We ran PBE+D3(BJ) on ZnAl2SnO6 (space group P-3m1) (+2% biaxial strain in the (0001) plane) (remark: without LO-TO splitting) and found that its highest zone-center phonon is 827 cm-1.